Simulation summary

HSE06 hybrid DFT predicts that a Ge dopant on a P site (Ge(P)) in zinc-blende GaP has a distance from the Ge atom to its nearest neighbour, Ga (charge +1) of 2.38 Å, a displacement of the Ge atom from the lattice site (charge +1) of 0.10 Å, a distance from the Ge atom to its nearest neighbour, Ga (charge 0) of 2.38 Å and a displacement of the Ge atom from the lattice site (charge 0) of 0.04 Å.